MgHf3Fe8 in R3m
functional: r2SCAN
mean Bader basin volume V_Bader of Mg: 5.5 Å3
mean Bader basin volume V_Bader of Hf: 14.7 Å3
mean Bader basin volume V_Bader of Fe: 15.2 Å3